Calculated properties

Within LAK + Landauer transport, interstitial O at the asymmetric 40.5° grain boundary (5 -14 3)/(-5 -13 6) (Σ23) in bcc Mo (site ranked 27 of 86 from the most stable by a learned potential, 0.66 solute atoms per nm²) (remark: the same calculation in r2SCAN missed its lab check on pure metals' clean boundaries) is found to have a specific resistance added to the clean boundary's of 0.047 fΩ m², a specific resistance of 1.02 fΩ m², a mean electron reflection probability (incident from the (5 -14 3) grain) of 54.9 %, a mean electron reflection probability (incident from the (-5 -13 6) grain) of 54.1 % and a Landauer conductance per area of 0.5332 ×10¹⁵ S/m².